First-principles data

According to r²SCAN+rVV10, monoclinic C16H28N2O2Hg [C2] has a m_e* of 4.88 m_e.
According to r²SCAN+rVV10, monoclinic C5FeS5 [C2/c] (at p = 6 GPa) has a m_e* of 3.84 m_e.
According to DFT-r2SCAN, coesite (SiO2) [C2/c] (biaxially strained by +2% in the (100) plane, cell otherwise fixed) has a m_e* of 0.47 m_e. Experimentally, SiO2 (amorphous) has an electron mass of 0.5 m_e (film, tunnelling effective mass, thermally grown thin oxide, Fowler-Nordheim tunnelling).
At the DFT-PBEsol level, orthorhombic ordered In0.2Ga0.8P0.4As0.6 [Imm2] ((001)-plane biaxial strain: -4.5%) shows a m_e* of 0.06 m_e.
According to rVV10, triclinic C7H7IO4 [P-1] (remark: doubtful) has a m_e* of 6.63 m_e.
According to DFT (LDA), ScSiTe3 [P-31m] (remark: doubtful: the gap is so narrow that the bands may be inverted) has a m_e* of 0.42 m_e.
At the LAK level, PbNiC2O6 [R-3m] (at 7.5 GPa) (remark: doubtful) shows a m_e* of 1.76 m_e.
According to DFT-r2SCAN, Cs2GeClBr5 [I4mm] has a m_e* of 0.47 m_e.
According to DFT-r2SCAN, tetragonal Sr2HFBr2 [P-4m2] (using the Ba2HFBr2 cell parameters) has a m_e* of 0.54 m_e.
At the r²SCAN+rVV10 level, triclinic C8H10N2O6 [P1] (at p = 3 GPa) (remark: doubtful) shows a m_e* of 3.88 m_e.
According to DFT-PBEsol, rhombohedral CdZn6Te7 [R3m] has a m_e* of 0.08 m_e.
According to WC, orthorhombic ordered In0.6Al0.4P0.6Sb0.4 [Imm2] has a m_e* of 0.06 m_e.